Calculated properties

## Mg3Zn2S3Se2 (Cm)
r²SCAN results
hole eff. mass (directional harmonic avg.): 0.582 m_0
max. Γ phonon freq. (computed cell): 364.3 1/cm
mixing enthalpy with respect to Cm Zn5S3Se2 and Cm Mg5S3Se2: 20.34 meV/atom

## In2 Na2 O1 Se3 (C2, #5)
HSE06 results
remark: doubtful
hole eff. mass (directional harmonic avg.): 0.699 m_0

## S2 Se1 Te1 Zn4 (Pm, #6)
GGA-PBEsol results
hole eff. mass (directional harmonic avg.): 0.302 m_0
modulus of rigidity (Hill average): 28.95 GPa
aggregate Young's modulus Y (VRH): 75.75 GPa
Poisson's ratio (Hill): 0.308
polycrystalline longitudinal elastic wave velocity v_l: 4.561 km s⁻¹

## Ba4 Cl1 Sb1 Te2 (I4/mmm, #139)
r²SCAN+D4 results
hole eff. mass (directional harmonic avg.): 0.410 m_0

## SrPbHf2O6 (Imm2)
r²SCAN results
hole eff. mass (directional harmonic avg.): 1.853 m_0

## Al4 As5 B1 (I-4, #82)
AM05 results
hole eff. mass (directional harmonic avg.): 0.232 m_0

## Ba4 Br1 I1 N2 (R-3m, #166)
SCAN results
hole eff. mass (directional harmonic avg.): 1.598 m_0

## Ba1 Hf1 O6 Sc2 (R3, #146)
GGA-PBEsol results
remark: doubtful
hole eff. mass (directional harmonic avg.): 3.104 m_0

## C6 Si5 Sn1 (P3m1, #156)
rev-vdW-DF2 results
hole eff. mass (directional harmonic avg.): 0.616 m_0

## Ag2AuTlTiTe4 (P-42m)
r²SCAN results
remark: doubtful
hole eff. mass (directional harmonic avg.): 0.434 m_0

## LiHfNO (Pmmn)
GGA-PBEsol results
remark: doubtful
hole eff. mass (directional harmonic avg.): 0.424 m_0

## Li2 Se3 Si1 (Imm2, #44)
r²SCAN results
hole eff. mass (directional harmonic avg.): 0.877 m_0

## SrZrP2O8 (C2/m)
r²SCAN results
remark: doubtful: two programs disagree under PBEsol
hole eff. mass (directional harmonic avg.): 5.391 m_0

## F5 Fr2 Nb1 O1 (I4mm, #107)
MS1 results
remark: doubtful
hole eff. mass (directional harmonic avg.): 3.449 m_0

## TiSi2C3 (P63mc)
SOGGA11 results
hole eff. mass (directional harmonic avg.): 0.754 m_0
modulus of rigidity (Hill average): 53.44 GPa
aggregate Young's modulus Y (VRH): 147.3 GPa
elastic tensor component C11: 396.1 GPa
elastic tensor component C12: 119.2 GPa

## Ba3 O1 S4 Sn1 (R3m, #160)
GGA-PBEsol results
hole eff. mass (directional harmonic avg.): 0.945 m_0
modulus of rigidity (Hill average): 12.35 GPa
aggregate Young's modulus Y (VRH): 33.60 GPa
elastic tensor component C11: 70.10 GPa
elastic tensor component C12: 48.98 GPa

## SbGaS3 (R3c)
r²SCAN results
hole eff. mass (directional harmonic avg.): 0.548 m_0
max. Γ phonon freq. (computed cell): 337.1 1/cm

## Mg2Hg2Se3Te (P3m1)
TASK results
hole eff. mass (directional harmonic avg.): 0.305 m_0

## Zn2SeTe (P3m1)
SG4 results
hole eff. mass (directional harmonic avg.): 0.230 m_0
modulus of rigidity (Hill average): 24.03 GPa
aggregate Young's modulus Y (VRH): 63.07 GPa
elastic tensor component C11: 89.48 GPa
elastic tensor component C12: 41.93 GPa

## RbLi2TeF (P4/mmm)
r²SCAN results
hole eff. mass (directional harmonic avg.): 0.547 m_0

## Al2SSe2 (C2/m)
GGA-PBEsol results
remark: doubtful
hole eff. mass (directional harmonic avg.): 0.624 m_0

## Cd3 Mg3 Se2 Te4 (P3m1, #156)
GLLB-SC results
hole eff. mass (directional harmonic avg.): 0.372 m_0

## Cd4 S1 Se2 Te1 (Amm2, #38)
r²SCAN results
hole eff. mass (directional harmonic avg.): 0.243 m_0

## BaPbF4 (P4/mmm)
PBEsol+D3 results
hole eff. mass (directional harmonic avg.): 2.774 m_0
modulus of rigidity (Hill average): 24.70 GPa
aggregate Young's modulus Y (VRH): 66.85 GPa
Poisson's ratio (Hill): 0.353
polycrystalline longitudinal elastic wave velocity v_l: 4.109 km s⁻¹